Computed values

With DFT (r2SCAN), we obtain for CoAlB [#139] a cell volume per atom of 10.4 Å3/atom.